Computed values

Calculations on PdMnSb6 (C2/m) with r2SCAN+rVV10 yield an electrons per atom (filled shells, Sb 5p) of 3.3 and a band centre from the Fermi level (filled shells, Sb 5p) of -3.36 eV.
With r²SCAN, we obtain for CsCl-type FeSi an electrons per atom (filled shells, Fe 3d) of 7.2, a band centre from the Fermi level (filled shells, Fe 3d) of -2.89 eV, an electrons per atom (filled shells, Si 3p) of 2.8 and a band centre from the Fermi level (filled shells, Si 3p) of -6.42 eV.
Calculations on AgLaBaO3 (P21/m) with r²SCAN yield an electrons per atom (filled shells, Ag 4d) of 9.7, a band centre from the valence band top (filled shells, Ag 4d) of -2.57 eV, an electrons per atom (filled shells, Ba 5p) of 5.9, a band centre from the valence band top (filled shells, Ba 5p) of -10.84 eV, an electrons per atom (filled shells, La 5d) of 1.2 and a band centre from the valence band top (filled shells, La 5d) of -1.81 eV.
Calculations on MgCaSrAsP (Cmc21) with r2SCAN+rVV10 yield an electrons per atom (filled shells, As 4s) of 1.8, a band centre from the valence band top (filled shells, As 4s) of -9.82 eV, an electrons per atom (filled shells, As 4p) of 5.0, a band centre from the valence band top (filled shells, As 4p) of -1.61 eV, an electrons per atom (filled shells, P 3p) of 5.0 and a band centre from the valence band top (filled shells, P 3p) of -1.72 eV.
Calculations on BiEuBa2Na3Sb2 (Amm2) with r2SCAN+rVV10 yield an electrons per atom (filled shells, Ba 5p) of 6.0, a band centre from the valence band top (filled shells, Ba 5p) of -14.34 eV, an electrons per atom (filled shells, Eu 5d) of 1.4, an electrons per atom (filled shells, Eu 4f) of 7.0, a band centre from the valence band top (filled shells, Eu 4f) of -0.13 eV and an electrons per atom (filled shells, Bi 6s) of 1.8.
Calculations on AgMnS2O8 (C2/m) with r2SCAN+U yield an electrons per atom (filled shells, Ag 4d) of 9.9, a band centre from the valence band top (filled shells, Ag 4d) of -0.95 eV, an electrons per atom (filled shells, Mn 3d) of 4.9, a band centre from the valence band top (filled shells, Mn 3d) of -4.20 eV, an electrons per atom (filled shells, S 3p) of 1.2 and a band centre from the valence band top (filled shells, S 3p) of -7.35 eV.
With r²SCAN, we obtain for GaMn3Hf2 (P63/mmc) an electrons per atom (filled shells, Hf 5d) of 3.1, a band centre from the Fermi level (filled shells, Hf 5d) of -1.81 eV, an electrons per atom (filled shells, Mn 3d) of 5.6, a band centre from the Fermi level (filled shells, Mn 3d) of -2.50 eV, an electrons per atom (filled shells, Ga 4s) of 1.2 and a band centre from the Fermi level (filled shells, Ga 4s) of -7.18 eV.
Calculations on C4H2OS4 (P21/c) with r2SCAN+rVV10 yield an electrons per atom (filled shells, S 3p) of 3.8 and a band centre from the valence band top (filled shells, S 3p) of -4.09 eV.
With r²SCAN, we obtain for ZnNi2La2 (Immm) an electrons per atom (filled shells, Zn 3d) of 9.9 and a band centre from the Fermi level (filled shells, Zn 3d) of -7.28 eV.
With r²SCAN, we obtain for Y2Ge (P-62m) an electrons per atom (filled shells, Y 4d) of 2.0, a band centre from the Fermi level (filled shells, Y 4d) of -1.75 eV, an electrons per atom (filled shells, Ge 4s) of 1.4, a band centre from the Fermi level (filled shells, Ge 4s) of -8.41 eV, an electrons per atom (filled shells, Ge 4p) of 3.2 and a band centre from the Fermi level (filled shells, Ge 4p) of -2.22 eV.
Calculations on C10H13ClN4O3 (P-1) with r2SCAN+rVV10 yield an electrons per atom (filled shells, C 2p) of 2.5, a band centre from the valence band top (filled shells, C 2p) of -5.73 eV, an electrons per atom (filled shells, H 1s) of 0.6, a band centre from the valence band top (filled shells, H 1s) of -5.80 eV, an electrons per atom (filled shells, O 2p) of 4.7 and a band centre from the valence band top (filled shells, O 2p) of -3.12 eV.
With r²SCAN, we obtain for Al3RuCa2 (P63/mmc) an electrons per atom (filled shells, Ru 4d) of 7.7, a band centre from the Fermi level (filled shells, Ru 4d) of -1.76 eV, an electrons per atom (filled shells, Al 3p) of 2.5 and a band centre from the Fermi level (filled shells, Al 3p) of -2.55 eV.
With r²SCAN, we obtain for PbAgPr (P63mc) an electrons per atom (filled shells, Pr 5d) of 2.2, a band centre from the Fermi level (filled shells, Pr 5d) of -2.24 eV, an electrons per atom (filled shells, Ag 4d) of 9.8, a band centre from the Fermi level (filled shells, Ag 4d) of -5.25 eV, an electrons per atom (filled shells, Pb 6s) of 1.5 and a band centre from the Fermi level (filled shells, Pb 6s) of -9.15 eV.
With r²SCAN, we obtain for GaPtRhTi (I-4m2) an electrons per atom (filled shells, Ti 3d) of 2.8, a band centre from the Fermi level (filled shells, Ti 3d) of -2.97 eV, an electrons per atom (filled shells, Rh 4d) of 8.3, a band centre from the Fermi level (filled shells, Rh 4d) of -3.26 eV, an electrons per atom (filled shells, Pt 5d) of 8.9 and a band centre from the Fermi level (filled shells, Pt 5d) of -4.57 eV.
With r2SCAN+rVV10, we obtain for HgAg2GeTeSe3 (Cm) an electrons per atom (filled shells, Ag 4d) of 9.8, a band centre from the Fermi level (filled shells, Ag 4d) of -3.81 eV, an electrons per atom (filled shells, Hg 5d) of 10, a band centre from the Fermi level (filled shells, Hg 5d) of -7.13 eV, an electrons per atom (filled shells, Ge 4s) of 1.3 and a band centre from the Fermi level (filled shells, Ge 4s) of -10.02 eV.
Calculations on CoBr2 (P-3m1) with r2SCAN+U+rVV10 yield an electrons per atom (filled shells, Co 3d) of 7.3, a band centre from the valence band top (filled shells, Co 3d) of -3.37 eV, an electrons per atom (filled shells, Br 4p) of 5.5 and a band centre from the valence band top (filled shells, Br 4p) of -2.04 eV.
Calculations on HfPtZn2 (F-43m) with r²SCAN yield an electrons per atom (filled shells, Hf 5d) of 3.7, a band centre from the Fermi level (filled shells, Hf 5d) of -2.63 eV, an electrons per atom (filled shells, Pt 5d) of 9.0, a band centre from the Fermi level (filled shells, Pt 5d) of -3.81 eV, an electrons per atom (filled shells, Zn 3d) of 10 and a band centre from the Fermi level (filled shells, Zn 3d) of -7.52 eV.
Calculations on InKRb2Br4 (P2/m) with r2SCAN+rVV10 yield an electrons per atom (filled shells, In 5p) of 0.8, an electrons per atom (filled shells, Br 4p) of 5.7 and a band centre from the valence band top (filled shells, Br 4p) of -1.94 eV.
With r²SCAN, we obtain for Bi2CoTi6 (P-62m) an electrons per atom (filled shells, Ti 3d) of 3.0, a band centre from the Fermi level (filled shells, Ti 3d) of -1.44 eV, an electrons per atom (filled shells, Co 3d) of 7.8, a band centre from the Fermi level (filled shells, Co 3d) of -2.25 eV, an electrons per atom (filled shells, Bi 6s) of 1.6 and a band centre from the Fermi level (filled shells, Bi 6s) of -11.96 eV.
Calculations on MgIr3B4 (Cmcm) with r²SCAN yield an electrons per atom (filled shells, Ir 5d) of 7.8, a band centre from the Fermi level (filled shells, Ir 5d) of -4.62 eV, an electrons per atom (filled shells, B 2p) of 2.5 and a band centre from the Fermi level (filled shells, B 2p) of -5.66 eV.
With r2SCAN+rVV10, we obtain for ZnKAsTe3 (P21/m) an electrons per atom (filled shells, As 4p) of 2.9, a band centre from the valence band top (filled shells, As 4p) of -3.74 eV, an electrons per atom (filled shells, Te 5s) of 1.9, a band centre from the valence band top (filled shells, Te 5s) of -10.52 eV, an electrons per atom (filled shells, Te 5p) of 4.6 and a band centre from the valence band top (filled shells, Te 5p) of -1.96 eV.
Calculations on Cu6TiGeS8 (F-43m) with r²SCAN yield an electrons per atom (filled shells, Cu 3d) of 9.6, a band centre from the Fermi level (filled shells, Cu 3d) of -2.22 eV, an electrons per atom (filled shells, Ti 3d) of 2.6, a band centre from the Fermi level (filled shells, Ti 3d) of -2.59 eV, an electrons per atom (filled shells, Ge 4s) of 1.3 and a band centre from the Fermi level (filled shells, Ge 4s) of -10.46 eV.
With r²SCAN, we obtain for Rh4La3P4 (Immm) an electrons per atom (filled shells, P 3p) of 3.5 and a band centre from the Fermi level (filled shells, P 3p) of -4.21 eV.
With r²SCAN, we obtain for AuPd6V2 (C2/m) an electrons per atom (filled shells, V 3d) of 3.7, a band centre from the Fermi level (filled shells, V 3d) of -1.77 eV, an electrons per atom (filled shells, Pd 4d) of 9.3, a band centre from the Fermi level (filled shells, Pd 4d) of -2.98 eV, an electrons per atom (filled shells, Au 5d) of 9.6 and a band centre from the Fermi level (filled shells, Au 5d) of -4.86 eV.